Calculated properties

- C22H14N2 in P21/c: HISS calculated smallest direct gap 3.017 eV
- Zn2GeO4 in R-3, -1% uniaxial strain along [0001]: r²SCAN-L calculated smallest direct gap 2.317 eV [measured: unstrained Zn2GeO4 (R-3): band gap 4.68 eV]
- GeBiTe3 in R-3: B1WC calculated smallest direct gap 0.757 eV
- rhombohedral RbYIn2Br6 in R3, #146: DFT-HSE06 calculated smallest direct gap 4.241 eV